Calculated properties

PBE0 gives a La–Sr defect pair (La$_\text{Hf}$–Sr$_\text{Hf}$) in monoclinic hafnium oxide (remark: the host may rearrange around La_Hf–Sr_Hf(0); the host may rearrange around Sr_Hf(0)) a binding energy E$_{b}$ ((La$_\text{Hf}$-Sr$_\text{Hf}$)[0] from La$_\text{Hf}$[0] + Sr$_\text{Hf}$[0], energy released on pairing) of 0.72 eV.
HSE06 gives a vacancy–vacancy defect pair (V$_\text{N}$–V$_\text{Si}$) in sinoite (disilicon dinitride oxide) (remark: v_N–v_Si(-2) can rearrange into a lower defect; v_N–v_Si can rearrange into a lower defect; v_N(0) can rearrange into a lower defect; v_N can rearrange into a lower defect; the host may rearrange around v_Si(-2); v_Si can rearrange into a lower defect) a binding energy E$_{b}$ (E$_{F}$ at midgap, energy released on pairing) of 5.03 eV.